First-principles data

| Crystal | System | Method | Remark | Lowest harmonic normal-mode frequency within the band [cm⁻¹] | Highest harmonic frequency in the band [cm⁻¹] |
|---|---|---|---|---|---|
| clean Si(111)-2×2 with adatoms | band of the Si-Si stretch of SiH3 bonded to Si (mixed with the motion of the slab's own bonds; 2 modes per cell) at the reacting site after the step Si2H6(g) → SiH3* + SiH3* (at an adatom and the nearest rest atom (bare Si and bare Si)), 1.5 nm² cell | r²SCAN+rVV10 | the product may have lower forms; less sure, as it couples to atoms that were held | 457 | 478 |